Calculated properties

Task: estimate the HSE result for an O vacancy with added F near the interface of orthorhombic Hf0.5Zr0.5O2(100) on amorphous SiO2 (0.7 Å from interface 1, on the orthorhombic Hf0.5Zr0.5O2 side) (remark: one site in one model).
Answer: total spin magnetization in charge state -1 0.00 μB, F–Hf bond length, the shortest bond of the F atom, in charge state -1 2.109 Å and intrinsic atomic orbital (IAO) partial charge of F in charge state -1 -0.51 e

Task: estimate the HSE06+D3(BJ) result for V_O near the a-HfO2/1L-WS2 interface (4.2 Å from interface 1 in a-HfO2, coordinated by 3 Hf) (remark: one site in one model).
Answer: total spin magnetization in charge state 0 0.00 μB and shortest distance between Hf atoms on opposite sides of the vacancy, charge state 0 3.42 Å

Q: What does HSE give for H interstitial near the amorphous HfO2/amorphous In2O3 interface (depth of 1.7 Å in amorphous In2O3 from interface 2, 1 O neighbor(s) in charge state +1, 2 In neighbor(s) in charge state -1) (remark: one site in one model)?
A: The total spin magnetization in charge state -1 is 0.00 μB, the H–In bond length, the shortest bond of the H atom, in charge state -1 is 1.717 Å and the intrinsic atomic orbital (IAO) partial charge of H in charge state -1 is -0.17 e.

Q: What does HSE give for the V-for-S substitution in freestanding monolayer 2H-WS2 (remark: may be a broken-symmetry spin state; such sites, shapes and spins missed their lab check)?
A: The net spin magnetic moment (q = 0) is 1 μB.

Q: What does HSE give for missing O atom near the interface of amorphous SiO2 with amorphous InGaZnO4, atomistic model 2 (1.2 Å deep in the a-InGaZnO4 layer measured from interface 1, bonded to 1 In and 2 Zn) (remark: one site in one model)?
A: The total spin magnetization in charge state 0 is 0.00 μB and the shortest distance between Zn atoms on opposite sides of the vacancy, charge state 0 is 2.64 Å.

Task: estimate the r²SCAN result for a single Zn interstitial in silicon-rich amorphous SiN:H with 13% H content (charge state +1, averaged over the lowest-energy site in each cell) (remark: the glass is a bond-switching model).
Answer: total magnetic moment 1 μB

Q: What does HSE give for O vacancy in the vicinity of the a-InGa3Zn2O8/a-HfO2 interface (4.4 Å from interface 1 in a-HfO2, coordinated by 3 Hf) (remark: one site in one model)?
A: The total spin magnetization in charge state +1 is 1 μB, the shortest distance between Hf atoms on opposite sides of the vacancy, charge state +1 is 3.19 Å and the largest local magnetic moment by Hirshfeld analysis, on Hf, charge state +1 is 0.26 μB.

Q: What does HSE give for C_S in free-standing monolayer 1T-ZrS2 (remark: the same atoms are lower as another defect; such sites, shapes and spins missed their lab check)?
A: The net spin magnetic moment (q = -2) is 0.0 μB, the minimum C–Zr distance for defect charge -2 is 2.07 Å and the QB(C) at q = -2 is -1.65 e.